First-principles data

tetragonal Li2YAlO4 (space group No. 121) | HSE | calculated band gap: 6.9 eV
tetragonal CaY2Sb2Te (space group No. 139) | r2SCAN+rVV10 | calculated band gap: 0.0 eV
monoclinic CuVO4 (space group No. 15) | r2SCANh | calculated band gap: 1.9 eV
tetragonal LaNi2GeSb (space group No. 129) | r²SCAN | calculated band gap: 0.0 eV
cubic LaCu6Ti8O24 (space group No. 200) | r²SCAN | calculated band gap: 0.0 eV
hexagonal KAg3Au2 (space group No. 191) | r²SCAN | calculated band gap: 0.0 eV
NaSb2Te2 (space group R-3m) | r2SCAN+rVV10 | calculated band gap: 0.5 eV
monoclinic Mg2ZrO4 (space group No. 12) | HSE | calculated band gap: 5.6 eV
rhombohedral ZrSnO3 (space group No. 148) | HSE | calculated band gap: 3.2 eV
orthorhombic HfZr2 (space group No. 63) | r²SCAN | calculated band gap: 0.0 eV; vs measured: HfZr2 (phase not stated): band gap 0 eV (a metal, no gap)
rhombohedral Li2MoTe2 (space group No. 167) | HSE | calculated band gap: 2.0 eV
monoclinic Pb3Cd2S3F4 (space group No. 5) | G0W0 with spin-orbit coupling | calculated band gap: 3.4 eV